formula  space group  functional  remark  enthalpy of mixing ΔH_mix from the P63/m end members Ba₃SrTa₂O₉ and Ca₃SrTa₂O₉ [meV atom⁻¹]
Ba3Ca3Sr2Ta4O18  P-6  LDA  doubtful: it includes the strain energy of another functional's geometry  32.14